Compound & Case & Method & Remark & Result \\
\hline
amorphous ternary oxide containing indium and zinc in a mole ratio of 1 to 5 & O atom (neighbours Zn at 1.97 Å (which has 4 O), Zn at 2.01 Å (4 O), Zn at 2.01 Å (4 O), Zn at 2.10 Å (4 O); 2.02 Å from the defect) at an O vacancy (charge +2; the missing O was bonded to 4 Zn; nearest metals Zn at 1.9 Å, Zn at 2.0 Å, Zn at 2.1 Å, Zn at 2.9 Å and Zn at 3.3 Å) & r2SCAN meta-GGA & not checked against measurements; a learned potential made the glass; without the cell's charged background, about 0.2 eV higher per unit of positive charge; with the core hole its sign may differ & ΔE$_B$(O 1s, initial state) with respect to the pristine-film O average 0.58 eV; defect-induced initial-state shift in the O 1s binding energy of the same atom 0.45 eV \\
amorphous ternary oxide containing indium and gallium in a mole ratio of 1 to 2 & O atom (bonded to 2 In and 1 Ga; 2.61 Å from the defect) at an O vacancy with one H 4.3 Å away (charge +1; as H on metal; the missing O was bonded to 1 In and 2 Ga; the metals nearest to the vacant site are Ga at 1.9 Å, In at 2.0 Å, Ga at 2.3 Å, In at 2.9 Å and Ga at 3.5 Å) & r2SCAN meta-GGA & such values missed their lab check; a learned potential made the glass & ¹⁷O NMR quadrupolar coupling parameter C_Q 4.19 MHz; electric field gradient asymmetry parameter 0.21 \\
amorphous Ga-Zn oxide (Ga:Zn = 1:1) & O atom (bonded to 2 Ga and 2 Zn; to 2 Ga and 1 Zn without the defect; 3.77 Å from the defect) at interstitial H (charge +1; as a hydroxyl; nearest metals Ga at 2.4 Å, Ga at 2.5 Å, Ga at 2.6 Å, Zn at 2.9 Å and Zn at 3.1 Å) & r2SCAN meta-GGA & such values missed their lab check; a learned potential made the glass; includes a lasting rearrangement of the glass & ¹⁷O NMR quadrupolar coupling parameter C_Q 3.54 MHz; electric field gradient asymmetry parameter 0.41 \\
W(110)–amorphous HfO$_2$–W(110) junction with O added at an areal density of 6.2 nm⁻² & W atom (bonded to 1 H at 1.85 Å, 2 O at 2.14 to 2.18 Å and 6 W at 2.70 to 3.29 Å; bonded to the added H; in the electrode's outer plane) at interstitial H (1.2 Å outside the electrode's outer plane) in a stack & LAK ΔSCF on r²SCAN geometries & atoms' shifts narrowly missed their lab check; one small model of the interface; the stack has a lower, rebuilt form & W 4f7/2 BE (vs. E$_F$, calibrated to one measured line) 31.64 eV; ΔE$_B$(W 4f) relative to the electrode-interior average without the defect 0.48 eV \\